Computed values

crystal, symmetry, system, functional, remark, result
a Si dangling bond (backed by three O) near the interface of SiO2 on the polar faces of 4H-SiC, -, "4.6 Å into the amorphous SiO2 from interface 1, the Si face, (0001), of 4H-SiC against SiO2, total charge 0, reaction: Si-F + H2O → Si-OH + HF", RPBE, one path at one site in one model; a higher saddle may be missing; not checked against measurements, Ea (forward) 1.44 eV; reverse activation energy 1.24 eV
4H-carborundum, -, "complex of an O interstitial and a F interstitial, 4H polytype, charge 0, spin 1/2, about Cs symmetry, nucleus: Si with 4 C at 1.85 to 1.89 Å, 1.85 Å from the atom with the most spin, mean of 2 alike", DD-PBE0 on HSE06 geometries, this charge is never the stable one; the isotropic part lacks core polarization, ²⁹Si isotropic hyperfine coupling constant 8.22 MHz; ²⁹Si dipolar hyperfine coupling T (A∥ = a_iso + 2T) -1.04 MHz
amorphous Ga2O3, -, "O atom (bonded to 3 Ga; 3.12 Å from the defect) at an O vacancy (charge +2; the missing O was bonded to 3 Ga; nearest metals Ga at 2.4 Å, Ga at 2.4 Å, Ga at 3.0 Å, Ga at 3.2 Å and Ga at 3.5 Å)", LAK on r²SCAN geometries, such values missed their lab check; a learned potential made the glass; includes a lasting rearrangement of the glass, NQCC C_Q for ¹⁷O 3.48 MHz
"Si0.5Ge0.5(100)-(2×1), with one Cl on each dimer atom", -, "reaction Cl* + SiHCl3 → H* + SiCl4, 1.22 nm² cell", r²SCAN+rVV10, this method missed its lab check on barriers; one random arrangement of the alloy, "ETS − EIS, with the adsorbed state as initial state (IS) 1.75 eV; saddle-point energy relative to the isolated reactants 1.47 eV"
Mo monomer on Cu(111) with a quarter of the first-layer atoms replaced by Ru, -, -, r²SCAN+rVV10, "this method missed its lab check on metal adatoms; the adatom is metastable, as it's lower once it enters or rearranges the surface; the slab's magnetism may be an artefact; the added element's arrangement is assumed", Eb of the adatom relative to the free atom (negative = bound) -3.685 eV
Mo(110) surface with a 1/2 ML (2×1) oxygen overlayer in threefold sites, -, "surface Mo atom (bonded to O and 10 Mo, and to Cl of the adsorbate; 1.1 Å below the adsorbate-free surface's top heavy atom; one of 2 alike) beside reacted SiHCl3 (split into Cl2HSi (on O) and Cl (on Mo)), θ = 0.89 nm⁻²", r²SCAN+rVV10, other products may be lower, length of the Mo–O bond 2.07 angstrom; shortest Mo–Mo bond 2.61 angstrom; d_max(Mo–Mo) 3.23 angstrom; length of the Mo-Cl bond to the adsorbed species 2.65 angstrom
scission of SiCl2I* into SiClI* and Cl* on the (100) face of the δ phase of Ni2Si terminated by Ni (axes b < a < c), -, -, optB88-vdW//rev-vdW-DF2, not checked against measurements; a bond is so stretched that an adsorbate may be little more than its pieces; an adsorbate has partly split, "surface reaction energy ΔE, each adsorbate in its own cell -0.15 eV"
gaseous ZrCl4(OMe2)⁻, -, "doublet, anion of: tetrachloro(dimethyl ether)zirconium", ωB97X-D3(BJ), -, zero point energy (ZPE) 2.362 eV
arsenic(III) selenide, "C2/m, No. 12", "Br substituting for Se, Wyckoff letter i, multiplicity 4, bonded to 3 As, mean bond length 2.62 Å", r²SCAN+rVV10 with HSE06 band edges, this method missed its lab check, (+1/-1) CTL above the VBM 0.82 eV; (+1/-1) CTL below the CBM 0.24 eV
hydrogenated a-SiCN containing 39 atom % H (Si36N22C28H54 supercell), -, "one CH4 molecule, at the bottleneck in one periodic cell, closest contact 1.70 Å between H of the gas and H of the glass, opening centred 1.97 Å from the nearest atom of the undisturbed structure", r²SCAN+rVV10, not checked against measurements; the glass is a bond-switching model, "activation energy for permeation, from the gas phase to the top of the easiest path through the glass 0.69 eV; activation energy for diffusion, from the most stable site to the top of the easiest path through the glass 0.89 eV; ZPE correction to the permeation barrier 0.12 eV"
"a single Ag adatom on a free monolayer of MoS2, with one top S in 16 missing", -, unreacted with the surface, HSE06+D3(BJ)//r²SCAN+rVV10, the same calculation in r2SCAN+rVV10 missed its lab check, Eb = E_slab + E_atom − E_slab+atom 2.90 eV
rutile stannic oxide, "P4_2/mnm, No. 136", "Sn monovacancy, charge -3, spin 1/2, about C1 symmetry, nucleus: Sn with 6 O at 2.04 to 2.08 Å, 3.97 Å from the atom with the most spin", HSE06 hybrid DFT, -, Voronoi spin population of the atom 0.000 electrons
"hydroxylated monoclinic ZrO2(-111), with 2.3 terminal OH, 2.3 bridging OH and 2.3 H2O per nm²", -, "etch step *Zr + *OH + HF(g) → *Zr-F + H2O(g) (HF turning OH into H2O), 1.33 nm² supercell", rev-vdW-DF2//r²SCAN+rVV10, not checked against measurements; a better way to the gas may need less, E_des of the gaseous product 1.05 eV
ScAl, Pm-3m, Sc on Al's site, r²SCAN + defect scattering theory, not checked against measurements; may not be converged with the cell's size; it's magnetic in only some functionals, dilute-limit defect resistivity per at.% 16.6 μΩ cm per at.%
wurtzite AlN with Ca on 8.33% of the cation sites and Ge on 8.33% of the cation sites, -, "stress-free, one quasi-random Al40Ca4Ge4N48 cell, lowest unconstrained path found for polarization reversal in 48 formula units", DFT (PBEsol), not checked against measurements, energy barrier for polarization reversal 76.2 meV per formula unit
reaction Al(CH3CH(CH2)CH3)2(CH3CH(CH3)O)* → Al(CH3CH(CH2)CH3)2* + CH3CH(CH3)O* on Al-terminated Al3Ti(110), -, -, harmonic transition-state theory on RPBE//rev-vdW-DF2, -, "base-10 logarithm of the forward reaction rate constant in s⁻¹ at 200 °C 5.7; base-10 logarithm of the forward reaction rate constant in s⁻¹ at 300 °C 6.9; base-10 logarithm of the forward reaction rate constant in s⁻¹ at 400 °C 7.7; log10(k_rev/s⁻¹) at 300 °C, per site at unit coverages 5.7; log10 of the reactive uptake coefficient per gas-surface collision at T = 300 °C -9.7"
zinc(II) oxide, -, "Sn substituting for Zn, lowest-energy configuration for each charge state", HSE06 hybrid DFT, not checked against measurements, "relaxation volume at charge +2, Fermi level at the top of the valence band 12.1 Å^3; relaxation volume in charge state +2 with the Fermi level at the conduction band minimum 17.3 Å^3; ∂E^f/∂ε_biax, (001) plane, tensile ε > 0, q = +2, EF = VBM -167 meV/%; formation energy strain slope, uniaxial tension ∥ [100], q = +2, EF − E_VBM = 0 -47 meV/%"
AlN (wurtzite), -, "uniform switching path through layered-hexagonal, (0001) film, ε_biax = -3%", DFT (PBEsol), not checked against measurements, energy barrier for polarization reversal 664.0 meV per formula unit
single Sn atom on freestanding monolayer 1H-MoS2 with one Mo and three adjacent S atoms removed from the upper face, -, -, r²SCAN+rVV10, not checked against measurements; leaving the opening costs more, "through-layer migration barrier for an atom landing on the upper face, relative to its landing site 0.47 eV; Ea for penetration of the sheet from below, from the landing site 0.71 eV"
amorphous SiO2 with 4.1 OH per 100 Å² of surface, -, "reaction O-H* + HfCpCl3 → O-Hf(C5H5)Cl2* + HCl (HfCpCl3 = trichloro(cyclopentadienyl)hafnium) at a full inhibitor layer of acetic acid (bound by AcOH + OH* → C2H3O2* + H2O; 3.4 per nm²), less one molecule per cell,, in-plane cell area 1.45 nm², pressure of the gas 10 Pa", transition-state theory on HSE06-D3(BJ)//r²SCAN+rVV10, not checked against measurements; one patch of a glass that a learned potential made; the slab has a lower form; with estimated vibrations, "Arrhenius activation energy referenced to the adsorbed state at 250 °C 0.72 eV; log10[k(250 °C)/s⁻¹] for the adsorbed precursor state reacting 6.2; log kb (base 10, backward reaction, s⁻¹) at 250 °C 9.5; kB T² d ln k_des/dT for the gaseous product at 250 °C 0.30 eV; lg(k_des/s⁻¹) for gaseous product desorption, T = 250 °C 11.6; log10 γ (γ = reaction probability per collision) at 250 °C -2.7"
rutile TiO2 with 1 La_Ti and 1 Li_i per 8-f.u. cell, -, "space group P1, lowest-energy configuration sampled, fully relaxed at zero pressure, a ≤ b in the parent rutile frame", PBEsol on r²SCAN+rVV10 geometries, not checked against measurements; the rutile cell is partly reconstructed, a-axis Born effective charge averaged over the Ti atoms 4.75 e; average Z*bb(Ti) 5.00 e; average c-axis Born charge of titanium 6.35 e; a-axis Born effective charge averaged over the La atoms 4.23 e; average Z*bb(La) 4.09 e; average c-axis Born charge of lanthanum 5.27 e
polar orthorhombic HfO2 with Ce substituting for 6.25% of the cations, -, "uniform switching through the tetragonal structure, (111) film, ε_biax = -2%, one quasirandom Hf30Ce2O64 cell", HSE06 on r²SCAN+rVV10 geometries, not checked against measurements; the tetragonal structure is distorted, energy barrier for polarization reversal 48.3 meV per formula unit
the gas-phase ligand exchange WF6 + AlH(CH3)2 → WHF5 + Al(CH3)2F, -, -, r²SCAN-D4//ωB97X-D3(BJ), not checked against measurements, molar reaction enthalpy ΔrH at T = 298 K -12.4 kJ mol⁻¹
vacant O site in amorphous InGaZnO4 (270 K/ps quench), -, independent structural model 4 with 168 atoms, HISS + transition-state theory with r²SCAN prefactors, a learned potential made the glass; not checked against measurements; corrected for the glass's own relaxation, "common logarithm of the defect's effective diffusion coefficient in cm² s⁻¹, 100 °C, EF = EC, trapping at charge 0 included -26.3; common logarithm of the defect's effective diffusion coefficient in cm² s⁻¹, 200 °C, EF = EC, trapping at charge 0 included -20.9; common logarithm of the defect's effective diffusion coefficient in cm² s⁻¹, 300 °C, EF = EC, trapping at charge 0 included -17.4; common logarithm of the defect's effective diffusion coefficient in cm² s⁻¹, 400 °C, EF = EC, trapping at charge 0 included -15.0"
"wz-CoO(0001) with 5.7 bridging OH nm⁻², as a model of the native oxide on cobalt", -, "reaction MoCl5 → MoCl4* + Cl* at a full inhibitor layer of acetylacetone (enol) (bound by Hacac + OH* → C5H7O2* + H2O; 2.8 per nm²), in-plane cell area 1.40 nm², pressure of the gas 10 Pa", transition-state theory on rev-vdW-DF2//r²SCAN+rVV10, "not checked against measurements; a higher saddle may lie on the way; from a constrained structure, not a true saddle; its electronic state is in doubt; other bonds change too; the product can fall back, so it assumes a further step that takes 1 s; this method nearly closes the oxide's gap; with estimated vibrations", "common logarithm of the net per-site reaction rate in s⁻¹ at 250 °C, competition from other reactions ignored -4.8; common logarithm of the net per-site reaction rate in s⁻¹ at 400 °C, competition from other reactions ignored -3.6; common logarithm of the net per-site reaction rate in s⁻¹ at 550 °C, competition from other reactions ignored -2.9"
amorphous In-Ga-Zn oxide (In:Ga:Zn = 1:3:2), -, "O atom (neighbours Ga at 1.88 Å (which has 4 O), Ga at 2.02 Å (5 O), In at 2.17 Å (6 O)), defect-free, quenched sample 3", HSE06 ΔSCF on r²SCAN geometries, not checked against measurements; a learned potential made the glass, O 1s XPS binding energy shift vs. the mean over O atoms in the defect-free film -0.29 eV
gaseous Hf(tBu)Cl3⁺, -, "doublet, cation of: (tert-butyl)trichlorohafnium", ωB97X-D3(BJ), -, maximum Hirshfeld Nα − Nβ on one Cl atom 0.03
the reaction (CH3)3CN* → CH3C(CH2)(CH3)N* + H* on Si-terminated tetragonal MoSi2(112), -, -, rev-vdW-DF2, not checked against measurements; the surface itself rearranges, "surface reaction energy ΔE, each adsorbate in its own cell -0.40 eV"
"a-SiC:H (42 at.% H, Si40C44H60)", -, "reaction Si-C + H2 → Si-H + H-C of one molecule with one Si-C bond, at one 2.1 Å bond picked for a low product, with the attacked Si bonded to 4 C, and the leaving C to 4 Si at angles of 98°, 109° and 128° to the bond", transition-state theory on r²SCAN+rVV10, not checked against measurements; the glass is a bond-switching model; other bonds change too; no tunnelling or back reaction, "log10 of the pre-exponential factor in s⁻¹ at 25 °C, including the zero-point contribution 12.5; base-10 logarithm of the unimolecular rate constant in s⁻¹ for reaction of the pre-reactive complex at 400 °C 4.2; lg r at 400 °C (reaction frequency r per bond in s⁻¹, gas uptake equilibrated at 1 bar) -9.3; log10 of the pre-exponential factor in s⁻¹ at 400 °C, including the zero-point contribution 12.3; base-10 logarithm of the unimolecular rate constant in s⁻¹ for reaction of the pre-reactive complex at 900 °C 7.5; lg r at 900 °C (reaction frequency r per bond in s⁻¹, gas uptake equilibrated at 1 bar) -2.6"
amorphous HfO2 on monolayer WS2, -, O atom (bonded to 3 Hf at 2.15 to 2.31 Å; 0.0 Å from the defect's centre; 2.0 Å into the amorphous HfO2 from the interface) at an O dangling bond (backed by three Hf) (charge -1; 2.0 Å into the amorphous HfO2 from the interface) in a stack, PBEsol ΔSCF on HSE06+D3(BJ) geometries, atoms' shifts narrowly missed their lab check; one small model of the interface, "change in the same atom's O 1s binding energy on introducing the defect -2.30 eV; initial-state contribution to the O 1s core-level shift relative to the same atom without the defect -1.54 eV; screening part of the defect-induced O 1s core-level shift (same atom, with vs. without the defect) -0.76 eV"
S-site-doped 2H-WS2 (P63/mmc) with an atomic ratio P/(S + P) of 1% (3.7×10²⁰ cm⁻³), -, "periodically doped bulk layered solid, neutral dopants, cell held at the pristine r2SCAN+rVV10 size and shape, no spin-orbit interaction", TASK on r²SCAN+rVV10 geometries, not checked against measurements, "hole–dopant coupling strength (RMS matrix element × cell volume, Δk = 0.46 Å⁻¹, 0.34 eV from the VBM) 150 eV Å³"
gaseous Si(NH2)4, -, name: tetraaminosilane, ωB97M-V without VV10//ωB97X-D3(BJ), not checked against measurements, mean static electronic polarizability ⟨α⟩ 9.05 Å^3